Computed values

We ran GFN1-xTB (tight binding) on tetragonal Ga<sub>3</sub>InN<sub>4</sub> (space group #115) (-1.2% biaxial strain in the (001) plane) and found that its lowest Γ-point phonon frequency excluding acoustic modes (imaginary reported as negative) is 79.31 cm-1.